Computed values

oxygen vacancy with 2 incorporated fluorine atoms near the interface of amorphous La2O3 on amorphous HfO2, 0.5 Å deep in a-HfO2, measured from interface 1 by TASK (remark: one site in one model; one charge is only metastable; the glass itself may hold the carrier; includes a wider rearrangement of the stack; its depth differs with its charge; the same calculation in HSE06 missed its lab check) => ε(+1/0) − E_VBM, a-La2O3 -0.67 eV
vacant O site near the boundary between non-crystalline La2O3 and non-crystalline SiO2, distance to interface 1 = 2.4 Å, in a-La2O3, La coordination number 3 by TASK (remark: one site in one model; the glass itself may hold the carrier; not converged with the cell's size; a broken-symmetry spin state; the same calculation in HSE06 missed its lab check) => ε(-1/-2) − E_VBM, a-La2O3 4.31 eV